First-principles data

At the HSE06 level, the Ge dangling bond backed by Si_2Ge, with added Cl, in the interface region of SiO2 on a strain-relaxed Si0.5Ge0.5(001) substrate (Si0.5Ge0.5 side of interface 1, d = 1.4 Å) (remark: one site in one model; the site was built around H, so may be tight; a lower structure may be missing; not checked against measurements) shows a passivation reaction energy relative to Cl2 molecules, with the Fermi level at Si0.5Ge0.5 midgap (negative if exothermic) of -1.49 eV and a ΔEr of passivation by HCl releasing 1/2 H2 (ΔEr < 0 exothermic), EF = midgap of Si0.5Ge0.5 of -0.51 eV.
According to RPBE on r2SCAN geometries, the Sb_Si defect in tungsten disilicide (WSi2) (space group I4/mmm) (remark: not checked against measurements; may not be converged with the cell's size) has a dissolution energy of Sb with elemental bulk Sb and Si as reference states of 2.70 eV.
At the DD-r2SCAN level, the Mo_Ga defect in cubic gallium(III) arsenide (N↑ − N↓ equivalent to 2 μB at q = +1 and 1 μB at q = 0) (remark: the spin is unsure) shows an E(+1/0) - E_VBM of 0.88 eV and a donor ionization energy (+1/0) of 0.47 eV.
At the r2SCAN level, the Si_Ge-C_Ge associate in diamond-cubic germanium (space group Fd-3m) (at the measured lattice, charge 0, C3v symmetry, local vibrational mode: the highest of 4, mainly a stretch of Si-C) shows a vibrational frequency in the harmonic approximation of 575 cm^-1, an ω_harm (64-site cell, 1 k-point) of 587 cm^-1, a harmonic vibrational wavenumber after ¹²C → ¹³C isotopic substitution of the defect's C of 557 cm^-1 and a harmonic frequency with the defect's ²⁸Si replaced by ³⁰Si of 573 cm^-1.
According to CCSD(T)//ωB97X-D3(BJ), the gas-phase ion-pair formation e⁻ + LaCl2(OSiMe3) → LaCl2⁺ + OSiMe3⁻ + e⁻ (remark: not checked against measurements) has a thermochemical threshold at 0 K of 8.76 eV.
At the LC-ωPBE-D3(BJ)/SMD//B3LYP-D4 level, the cleavage of the Hf–O bond by aqueous OH⁻ in the Hf(OH)3-OHf(OH)3 cluster model of HfO2 (hydrolysis in 1 M etchant with 4 extra explicit solvent waters) (remark: this method missed its lab check; the change with temperature is unreliable; the metal has fewer neighbors than in many solids, so may react far more easily than its film; the metal may hold too few waters; ωB97M-V's barriers on metals are below measured ones; forms with a further bridge, which can be much lower, were left out) shows a lg(k/s⁻¹) per bond from Eyring theory at 80 °C and c(etchant) = 1 mol/L of 4.1.
At the HSE06 (relaxed in HSE06) level, H interstitial in amorphous In-Mg-O (In:Mg = 5:1) (site-averaged, EF at the CBM, relative to ½H2) (remark: a learned potential made the glass; not checked against measurements) shows an energy required to form the defect in charge state +1 of -1.04 eV and a defect formation energy ΔEf(q = -1) with q = -1 limited to hydride geometries of 1.50 eV.
According to HSE06-D3(BJ)//r2SCAN+rVV10, the reaction Al* + F* + Hdmae(g) → Al(dmae)* + HF(g) (dmae = 2-dimethylaminoethoxide) at the added Al atom (originally bonded to 5 F) on α-AlF3 (01-12) surface with one additional AlF3 unit on it (surface unit cell of 1.92 nm²) (remark: not checked against measurements) has an energy change on ligand uptake of -0.95 eV.